When an O atom (bonded to 2 Ga and 1 Zn at 1.85 to 2.03 Å) in amorphous InGaZnO4 cooled from the melt at 270 K/ps (quenched sample no. 1, free of defects) is calculated with r²SCAN (remark: such values missed their lab check; a learned potential made the glass), the quadrupole coupling C_Q of ¹⁷O is 4.77 MHz and the field-gradient asymmetry η is 0.24.
When one Pd atom on free-standing graphene with a divacancy whose 4 rim atoms are replaced by N is calculated with r²SCAN+rVV10 (remark: this method missed its lab check), the binding energy (at its deepest site, against the free atom, positive if bound) is 6.36 eV, the energy relative to bulk Pd (at its deepest site) is -1.92 eV and the energy relative to an adatom on the pristine sheet (at its deepest site) is -4.84 eV.
We ran rev-vdW-DF2 on solid Mn2(C4H14NSi2)4 (C4H14NSi2 has SMILES C[SiH](C)[N-][SiH](C)C) (molecular crystal, space group P-1, Z = 1 in the primitive cell) (remark: the crystal's bond lengths may be wrong, to judge by measurements) and found that its mean Mn-N bond length is 2.040 Å, its mean bridged Mn-Mn distance is 2.655 Å, its shortest intermolecular Si-H contact is 3.25 Å, its shortest intermolecular C-H contact is 2.91 Å and its shortest intermolecular H-H contact is 2.37 Å.
We ran r²SCAN on zinc- and silicon-codoped wurtzite AlN, with 16.7% and 16.7% of cation sites occupied, respectively ((0001) layer biaxially strained by +2%, one Al32Zn8Si8N48 quasirandom cell, no configurational averaging) (remark: the same calculation in r2SCAN+rVV10 missed its lab check) and found that its electromechanical coupling kt² is 6.9 %.
We ran DD-r²SCAN on a pair made of Al on the Hf site and H at an interstitial site in monoclinic hafnium oxide (total spin moment of 1 μB in the +1 charge state and 0 μB in the 0 charge state) (remark: the same atoms are lower as another defect; such values missed their lab check) and found that its effective phonon energy (charge +1, along the +1/0 configuration coordinate) is 28 meV, its relaxation energy (charge 0, from the geometry of charge +1) is 1.34 eV, its Huang Rhys factor (charge 0, from the geometry of charge +1) is 37, its effective phonon energy (charge 0, along the +1/0 configuration coordinate) is 32 meV and its emission width at 0 K (electron capture at charge +1) is 0.56 eV.
We ran optB88-vdW//r²SCAN+rVV10 on tricarbonyl(2,3-dimethylbutadiene)ruthenium adsorbed on a full inhibitor layer of trimethoxy(propyl)silane (bound by Si(nPr)(OMe)3 → SiC5H13O2* + CH3O*; 1.7 per nm²) on clean TiN (100) facet (supercell area of 1.78 nm²) (remark: not checked against measurements; its electronic state is in doubt) and found that its molecular adsorption energy (negative if bound) is -0.73 eV.
When InGaZnO4 (R3m) containing 3.1×10²¹ cm⁻³ of Tl_In defects (25% of In sites) (gallium and zinc occupying different crystal layers, neutral dopant superlattice, r2SCAN cell parameters of the undoped host, SOC excluded) is calculated with TASK on r²SCAN geometries (remark: not checked against measurements), the number of free carriers per dopant in the host's bands is 0.00.
We ran r²SCAN ΔSCF on r²SCAN+rVV10 geometries on a surface Al atom (bonded to 3 N, and to O of the adsorbate; 0.1 Å above the adsorbate-free surface's top heavy atom; one of 2 alike) beside reacted acetylacetone (enol) (split into C5H7O2 (on Al and N) and H (on N)) on bare AlN(10-10) (coverage 1.08 per nm²) (remark: its lab check passed, but had no case like this; other products may be lower) and found that its core-level Al 2p3/2 binding-energy shift (relative to the substrate's own line) is 0.49 eV, its initial-state part of the Al 2p3/2 shift (relative to the substrate's own line) is 0.23 eV and its final-state (screening) part of the Al 2p3/2 shift (relative to the substrate's own line) is 0.26 eV.
We ran r²SCAN+rVV10 on HBr adsorbed on chlorinated rutile TiO2(110), with 2.6 terminal Cl and 2.6 bridging Cl per nm² (coverage 0.87 per nm², intact) (remark: at best metastable, as a reacted form is lower in r2SCAN+rVV10) and found that its net Bader charge on the adsorbate is 0.04 e and its vacuum level shift on adsorption is -0.15 eV.
We ran GGA-PBEsol on V_Ru on the Ru/Si-terminated (211) surface of CsCl-type RuSi (surface reconstruction not considered) (remark: the same calculation in r2SCAN missed its lab check on pure metals' adatoms; this ideal face wouldn't be stable in equilibrium) and found that its migration barrier (along [01-1]) is 2.43 eV.
When an isolated pair of neutral Ti and Cu atoms (lowest electronic state found, the interaction energy over the bare nuclei's repulsion) is calculated with scalar-relativistic r²SCAN (remark: not checked against measurements; r2SCAN's free Ti atom has a configuration that isn't the lowest in CCSD(T)), the screening function (1.4 Å apart) is 0.00145, the screening function (1.5 Å apart) is 0.000903, the screening function (1.6 Å apart) is 0.000521, the screening function (1.8 Å apart) is 1.57e-05 and the screening function (2 Å apart) is -0.000278.
When Os on the Sn site in rutile tin dioxide (charge +2, atom: Sn with 6 O at 2.04 to 2.25 Å, 3.8 Å from the defect) is calculated with r²SCAN, the Bader charge of Sn (ground state) is 2.57 e and the change in the Bader charge of Sn (from the perfect crystal) is -0.01 e.